DFT results

Crystal  System  Method  Remark  C 1s binding energy (referenced to the vacuum level of the adsorbate-free surface, calibrated to one measured line) [eV]
SiO2(101) (α-cristobalite, single SiOH: 4.9 nm⁻²)  C atom (in C3H7AlO; bonded to H, O and 2 C) of the adsorbed product of the step O-AlMe(OiPr)* + H → O-Al(OiPr)* + CH4 (earlier: AlMe2(OiPr) monomer binds at O-H and loses Me as CH4), coverage 0.61 per nm²  PBEsol ΔSCF on r2SCAN+rVV10 geometries  its lab check passed, but had no case like this; the product may have lower forms  291.78